DFT results

Task: estimate the r2SCAN meta-GGA result for an O atom (bonded to 1 In and 2 Ga; 3.78 Å from the defect) at an O vacancy (charge +2; the missing O was bonded to 1 Ga and 2 Zn; nearest metals Zn at 2.2 Å, Zn at 2.4 Å, Ga at 2.5 Å, Ga at 2.7 Å and Ga at 2.7 Å) in a-InGaZnO4 cooled at a rate of 270 × 10¹² K/s (remark: not checked against measurements; a learned potential made the glass; includes a lasting rearrangement of the glass; without the cell's charged background, about 0.2 eV higher per unit of positive charge; with the core hole its sign may differ).
Answer: O 1s binding energy shift in the initial-state approximation, relative to the O mean in the pristine film -0.07 eV and initial-state O 1s core-level binding energy shift relative to the same atom in the defect-free structure 0.07 eV